According to PBEsol, Sn2Ge3Se2Te3 in Cm, #8 (under biaxial strain of +1.5% in the (001) plane) has a lattice constant a of 22.30 Å, a lattice constant b of 4.241 Å, a lattice constant c of 6.029 Å, a density of 6.069 g/cm³, a mean distance to the nearest neighbour of 2.769 Å and a shortest distance from Sn to its first shell of neighbours of 2.813 Å. At the PBE+D3(BJ) level, NbWS4 in P-6m2, #187 (under biaxial strain of -0.5% in the (0001) plane) shows a lattice constant a of 3.211 Å, a lattice constant c of 12.02 Å, a density of 6.269 g/cm³, a mean distance to the nearest neighbour of 2.432 Å, a shortest distance from W to its first shell of neighbours of 2.418 Å and a longest distance from W to its first shell of neighbours of 2.418 Å. At the PBE level, Ga2NP in P-4m2, #115 shows a lattice constant a of 3.586 Å, a lattice constant c of 9.866 Å, a density of 4.827 g/cm³ and a mean distance to the nearest neighbour of 2.149 Å. At the PBEsol level, LuGaPAs in Pmm2, #25 (under biaxial strain of -0.8% in the (010) plane) shows a lattice constant a of 4.017 Å, a lattice constant b of 4.158 Å, a lattice constant c of 6.053 Å, a density of 5.759 g/cm³, a mean distance to the nearest neighbour of 2.476 Å and a shortest distance from Lu to its first shell of neighbours of 2.624 Å.